{"formula": "rhombohedral Ni₁₂O₁₃", "sg": "R3̄", "xc": "DFT (r2SCAN)", "energy of formation [eV/atom]": -1.1}
{"formula": "monoclinic ZnGaGeN₃", "sg": "P2", "case": "NSP calculation", "xc": "hybrid DFT (HSE06)", "energy of formation [eV/atom]": -0.3}
{"formula": "tetragonal ZnIn₂SnN₄", "sg": "I4̄", "xc": "r²SCAN+rVV10", "energy of formation [eV/atom]": -0.1}
{"formula": "CO2", "sg": "R-3m", "xc": "r²SCAN+rVV10", "energy of formation [eV/atom]": -1.4}